First-principles data

- barium tellurite [R3c]: at 0 K, r²SCAN largest clamped Pockels coefficient r 7.15 pm/V, largest clamped n³r 57.2 pm/V, clamped n³r over the permittivity along the field in the best direction 4.35 pm/V